{"compound": "anatase polymorph of TiO2 with 1 Zn and 2 Ta incorporated substitutionally at Ti sites for every 16 formula units", "system": "space group P-4m2, lowest-energy configuration sampled, fully relaxed at zero pressure, a ≤ b in the parent anatase frame, single domain, strain held fixed, 0 K", "method": "PBEsol", "remark": "the same calculation in r2SCAN+rVV10 missed its lab check", "mean static dielectric constant ε_0": 50.6, "total (electronic + ionic) dielectric constant along a": 63.0, "ε_b(0)": 63.0, "ε_c(0)": 25.9}
{"compound": "RuTi", "space_group": "Pm-3m", "system": "Be migration by the vacancy mechanism, on Ti's site, paired with a vacancy of Ti, rich limits set by the pure elements or spontaneous vacancies, ignoring other compounds", "method": "optB86b-vdW on r2SCAN geometries", "remark": "the same calculation in r2SCAN missed its lab check; may not be converged with the cell's size; an upper bound; diffusion in real samples may be far faster", "Ru-rich activation energy for diffusion via equilibrium vacancies [eV]": 4.97, "Ti-rich activation energy for diffusion via equilibrium vacancies [eV]": 6.50}
{"compound": "otherwise H-covered Si(001)-2×1", "system": "reaction GeH3SiH3(g) → GeH2SiH3* + H* (dissociative adsorption) at the two atoms of one dimer (bare Si and bare Si), 2.36 nm² cell", "method": "RPBE//r2SCAN+rVV10", "remark": "r2SCAN+rVV10 missed its lab check on barriers", "activation energy E_a measured from the adsorbed state [eV]": 0.21, "saddle-point energy relative to the reactant asymptote [eV]": 0.29, "barrier ΔE‡ to the back reaction [eV]": 2.06, "overall ΔE‡ (greatest rise from any state to any that follows it) [eV]": 0.29}
{"compound": "bare Co(0001)", "system": "ordered monolayer of the thiol C12H26S (R-SH → RS* + ½ H2, R = dodecyl)", "method": "r2SCAN+rVV10 on rev-vdW-DF2 geometries", "remark": "this kind of calculation missed its lab check", "coverage Γ of lowest E per molecule (tested at 3.81, 4.76 and 5.44) [molecules/nm²]": 5.44}
{"compound": "4H-SiC", "space_group": "#186", "system": "boron atom occupying a carbon lattice site paired with a phosphorus atom occupying a silicon lattice site, 4H polytype, charge +1, spin 1/2, on the quasi-cubic site of C and the quasi-cubic site of Si, about C1 symmetry, nucleus: Si with 3 C at 1.87 to 1.91 Å and 1 B at 2.00 Å, 2.0 Å from the atom with the most spin", "method": "PBEsol on HSE06 geometries", "spin-up minus spin-down electron count in the atom's Voronoi cell [electrons]": 0.042}
{"compound": "O_i near the HfO2/GaN(0001) interface", "system": "interface 1: Ga-polar GaN (0001) vs. amorphous HfO2, site 3.5 Å inside the HfO2, bonded to 3 Hf + 1 O when charged 0, to 4 Hf when charged -2", "method": "HSE06", "remark": "one site in one model", "net spin moment of the cell at charge -1 [Bohr magnetons]": 1, "nearest-neighbor distance of the O atom, to Hf, charge state -1 [Å]": 2.162, "q_IAO(O), charge state -1 [e]": -0.63, "maximum Hirshfeld spin moment on a single atom (O), charge state -1 [Bohr magnetons]": 0.46}
{"compound": "amorphous Al2O3 on (-201) β-Ga2O3", "system": "O vacancy (charge 0; 4.4 Å into the amorphous Al2O3 from the interface; nearest its centre are Al at 1.7 Å, Al at 1.9 Å and Al at 1.9 Å) in a stack", "method": "PBEsol on HSE06 geometries", "remark": "atoms' shifts narrowly missed their lab check; one small model of the interface; the glass has partly ordered", "defect-induced O 1s core-level binding energy shift (initial-state approximation, mean of 2 atoms at 2.8 Å from the defect centre) [eV]": 0.00, "defect-induced initial-state ΔE_B(O 1s) for one atom at a distance of 2.9 Å from the defect center [eV]": 0.14, "defect-induced initial-state ΔE_B(Al 2p) for one atom at a distance of 3.0 Å from the defect center [eV]": 0.03, "defect-induced initial-state ΔE_B(Al 2p) for one atom at a distance of 3.1 Å from the defect center [eV]": 0.05, "defect-induced O 1s core-level binding energy shift (initial-state approximation, mean of 2 atoms at 3.4 Å from the defect centre) [eV]": 0.01, "defect-induced chemical shift of the aluminum 2p binding energy (initial state, one atom, lower-valued of 2 environments at 3.6 Å from the defect centre) [eV]": 0.00}
{"compound": "H2 adsorbate on the NiAl(110) slab with mixed Al–Ni termination and a pre-existing I adlayer of 7.5 atoms/nm²", "system": "in-plane cell area 0.94 nm²", "method": "RPBE//rev-vdW-DF2", "remark": "the same calculation in rev-vdW-DF2 missed its lab check on clean surfaces", "E_ad (negative = bound) [eV]": 0.01, "adsorption energy difference from the bare surface (positive if weaker) [eV]": 0.00}
{"compound": "single-layer Al2Te3 with an α-In2Se3-type structure", "system": "relaxed from a polar starting structure with the fourfold-coordinated metal at the bottom and the sixfold-coordinated one on top", "method": "r2SCAN", "remark": "not checked against measurements", "valence band edge referenced to the upper vacuum level [eV]": -5.870, "conduction band minimum relative to the top vacuum level [eV]": -4.651}
{"compound": "a-In–Ga–Zn–O with cation ratio In:Ga:Zn = 3:1:1", "system": "H atom (neighbours Zn at 1.67 Å (which has 3 O), Zn at 2.00 Å (4 O); nearest O at 2.68 and 2.69 Å) at an O vacancy holding one H (charge 0; as H on metal; the missing O was bonded to 1 In and 3 Zn; nearest metals Zn at 2.0 Å, Zn at 2.0 Å, In at 2.2 Å, Zn at 2.8 Å and In at 3.0 Å)", "method": "LAK on r2SCAN geometries", "remark": "a learned potential made the glass; it may ionize in a larger cell; this form is never the stable one in HSE06", "s contribution to the local spin moment in the PAW sphere [electrons]": 0.022}
{"compound": "hydroxylated m-HfO2(-111) with 2.3 terminal OH, 2.3 bridging OH and 2.3 H2O per nm²", "system": "O atom (bonded to Mo, and to Hf of the surface) of intact adsorbed MoO2Cl2, θ = 0.76 nm⁻²", "method": "r2SCAN ΔSCF on r2SCAN+rVV10 geometries", "remark": "its lab check passed, but had no case like this; a bond of the surface opens", "binding energy E_b of the oxygen 1s level with respect to the vacuum level of the surface without adsorbates (calibrated to one measured line) [eV]": 535.73, "O 1s binding energy shift relative to the substrate peak [eV]": 0.99, "O 1s initial-state shift vs. the substrate line [eV]": 1.37, "final-state relaxation term in BE(O 1s) − BE(substrate O 1s) [eV]": -0.38}
{"compound": "cleavage by aqueous H3PO4 of the Si–O bond in the PSG cluster model SiF3-OPO(OH)2", "system": "associative pathway, 3 additional explicit waters, etchant concentration 1 mol/L", "method": "ωB97M-V/C-PCM//B3LYP-D4", "remark": "this method missed its lab check", "relative Gibbs energy of the pre-reactive complex (25 °C, separated reactants as zero) [kJ/mol]": -1.0, "Gibbs free energy of the first transition state (Si-O bond formation) relative to the separated reactants at 25 °C [kJ/mol]": 6.5, "free energy of the adduct intermediate relative to the isolated reactants at 25 °C [kJ/mol]": -21.4, "relative Gibbs energy of TS2 at 25 °C (Si-O cleavage and 2 H transfers, separated reactants set to zero) [kJ/mol]": 9.1, "product-complex free energy at 25 °C, referenced to the free reactants [kJ/mol]": -14.3}
{"compound": "CH2 adsorbed on Si-terminated PtSi(011) (axes b < a < c) precovered with 3.8 CH3 per nm²", "system": "in-plane cell area 1.58 nm²", "method": "rev-vdW-DF2", "net adsorbate charge (Bader partitioning of the electron density) [e]": -0.82, "Δφ on adsorption [eV]": -0.07, "ω_max of the adsorbate (harmonic) [cm-1]": 3111}
{"compound": "a Ge dangling bond (backed by two Ge and one O) near the interface of GeO2 on Ge(001)", "system": "0.9 Å into the Ge from interface 1, total charge 0, reaction: among the atoms of Ge-H + HCl, a step that breaks Ge-H and O-H and forms Ge-Cl and H-H", "method": "r2SCAN + harmonic transition-state theory", "remark": "one path at one site in one model; a more direct path may be much lower; the products have a lower arrangement; only H's modes are counted; no tunnelling; not checked against measurements", "k_H/k_D for the reverse reaction at 125 °C": 1.7, "k_H/k_D for the reverse reaction at 400 °C": 1.7}
{"compound": "hydroxylated α-Al2O3(0001), with 15.3 bridging OH per nm²", "system": "band of the symmetric C-H stretch of CH3 bonded to N (2 modes per cell) at the reacting site before the step O-H* + O-SiMe2(NMe2)* → (O)2SiMe2* + HNMe2 (earlier: SiMe2(NMe2)2 binds at O-H and loses NMe2 as HNMe2), 1.4 nm² cell", "method": "PBEsol", "remark": "such values missed their lab check in r2SCAN+rVV10", "mean harmonic wavenumber weighted by IR intensity [cm-1]": 2869}
{"compound": "all-amorphous HfO2-on-InGaZnO4 stack", "system": "O atom (bonded to 2 Ga at 1.81 to 1.82 Å with an angle of 110°; 3.7 Å from the defect's centre; 4.4 Å into the amorphous InGaZnO4 from the interface) at a Ga vacancy with added 2 H (charge -1; 4.0 Å into the amorphous InGaZnO4 from the interface) in a stack", "method": "HSE06 ΔSCF", "remark": "atoms' shifts narrowly missed their lab check; one small model of the interface; includes a wider rearrangement of the stack; the passivant doesn't stay bonded at the defect", "O 1s core-level shift relative to the same atom in the defect-free structure [eV]": -0.74}
{"compound": "a-SiO2 slab with a surface OH concentration of 4.1 per nm²", "system": "reaction O-H* + O-Ga(OH)2* → (O)2Ga(OH)* + H2O (condensation; following O-H* + GaMe3 → O-GaMe2* + CH4 and then O-GaMe2* + H2O → O-GaMe(OH)* + CH4 and then O-GaMe(OH)* + H2O → O-Ga(OH)2* + CH4; the grafted Ga is bonded to one O and one OH of the surface), in-plane supercell area of 1.45 nm²", "method": "r2SCAN+rVV10", "remark": "one patch of a glass that a learned potential made", "TS bond length of the new H-O bond [Å]": 1.31, "TS bond length of the scissile O-H bond [Å]": 1.16, "TS bond length of the scissile Ga-O bond [Å]": 1.90, "lower limit for the imaginary reaction-coordinate frequency of the activated complex [cm-1]": 906}
{"compound": "Ni", "space_group": "#225", "system": "free-standing (100) slab, 1.21 nm thick,, 7-atomic-layer film with current flowing along [011] at 300 K", "method": "r2SCAN on rescaled PBEsol geometries", "remark": "not checked against measurements", "width-normalised Sharvin conductance G_Sh/W [G₀/nm]": 25.0, "ballistic conductance normalised to cross-sectional area [×10¹⁵ S/m²]": 1.59, "ballistic conductance per area normalized to the bulk value": 0.938, "conductivity ratio σ/σ_bulk assuming equal, constant relaxation times": 0.898, "majority-spin fraction of the ballistic conductance [%]": 35}
{"compound": "O vacancy near an interface of the HfO2/SiO2/Si(001) stack", "system": "amorphous SiO2 at its second interface with HfO2 (interface 3), 2.3 Å into the SiO2, Si coordination 2", "method": "HSE06", "remark": "one site in one model", "net spin moment of the cell at charge +1 [Bohr magnetons]": 1, "shortest Si-Si distance across the vacancy in charge state +1 [Å]": 5.13, "maximum Hirshfeld spin moment on a single atom (Si), charge state +1 [Bohr magnetons]": 0.69}
{"compound": "polar orthorhombic Pca21 phase of Hf0.5Zr0.5O2 codoped with nitrogen on 3.12% and fluorine on 3.12% of the anion sites", "system": "zero stress, one Hf16Zr16O60N2F2 special quasirandom structure (SQS)", "method": "r2SCAN+rVV10", "cell volume normalized per cation site [Å³]": 33.65, "mean displacement of the anions along the polar axis from the cubic fluorite positions [Å]": 0.282}
{"compound": "a-In–Ga–Zn–O with cation ratio In:Ga:Zn = 5:1:6", "system": "In atom (bonded to 5 O; to 4 O without the defect; 2.59 Å from the defect) at interstitial H (charge +1; as a hydroxyl; nearest metals Zn at 2.4 Å, Zn at 2.4 Å, In at 2.6 Å, Ga at 2.7 Å and In at 2.9 Å)", "method": "r2SCAN", "remark": "such values missed their lab check, which had only other elements; a learned potential made the glass", "¹¹⁵In quadrupolar coupling constant C_Q [MHz]": 288, "EFG tensor asymmetry": 0.70}
{"compound": "P42/nmc-phase Hf0.5Zr0.5O2 whose cation sites are 12.5% La and whose O sites are 3.12% vacant, the vacancies compensating the dopant", "system": "-2% biaxial strain relative to the polar phase's (111) plane, lowest-energy orientation for this phase, one Hf14Zr14La4O62 SQS cell", "method": "r2SCAN+rVV10", "remark": "this method missed its lab check; the tetragonal cell is distorted, and is tetragonal only on average", "energy relative to the antipolar Pbca film [meV per formula unit]": -31.7}
{"compound": "the aqueous oxidation of the Si-P bond of Si(OH)3-PH2 (a cluster model of phosphorus-doped silicon) by HO2⁻", "system": "3 further explicit waters, etchant at 1 mol/L, an alternative to the lowest path found, multistep oxidation", "method": "PBE0-D3(BJ)/SMD//B3LYP-D4", "remark": "this method missed its lab check", "free energy of activation ΔG_act (25 °C, max. rise from reactants or any prior minimum) [kJ/mol]": 49.4}
{"compound": "GaAs", "system": "sulfur atom occupying an arsenic lattice site paired with a hydrogen interstitial, charge +1, spin 1/2, about C3v symmetry, nucleus: As with 4 Ga at 2.44 to 2.45 Å, 8.52 Å from the atom with the most spin, mean of 3 alike", "method": "HSE06", "remark": "this charge is never the stable one", "spin-up minus spin-down electron count in the atom's Voronoi cell [electrons]": 0.013, "atomic s spin population ρ_s (PAW sphere) [electrons]": 0.001, "p contribution to the site's PAW-sphere spin magnetisation [electrons]": 0.007}